r2SCAN+rVV10 run on non-crystalline SiO2 with 4.1 surface OH per nm², reaction O-H* + Si(nPr)(OMe)3 → O-Si(nPr)(OMe)2* + MeOH (first ligand exchange), 1.45 nm² cell (remark: one patch of a glass that a learned potential made) finished: length of the new Si-O bond in the product = 1.62 Å